Computed values

At the optB88-vdW//r2SCAN+rVV10 level, diethyl sulfide adsorbed on SiOCH model surface of methylated a-SiO$_{2}$ (2.8 Si-CH$_{3}$/nm², 1.4 OH/nm²) (in-plane cell area 1.45 nm²) (remark: not checked against measurements; one patch of a glass that a learned potential made; the slab may have a lower form) shows a non-dissociative adsorption energy (negative if bound) of -0.94 eV.